The (001) surface of Ir8B8I [C2/m] was studied in learned potential, on a structure that it relaxed and DFT didn't, where its adsorption energy of H by a learned potential, on a structure that it relaxed and DFT didn't equals -0.14 eV, its adsorption energy of S by a learned potential, on a structure that it relaxed and DFT didn't equals -0.50 eV and its adsorption energy of Cl by a learned potential, on a structure that it relaxed and DFT didn't equals -0.77 eV. Within learned potential, on a structure that it relaxed and DFT didn't, a hexagonal TiZr₃Sb₅(101̄0) slab [P6₃/mcm] (slab: large) is found to have an adsorption energy of H by a learned potential, on a structure that it relaxed and DFT didn't of 0.16 eV.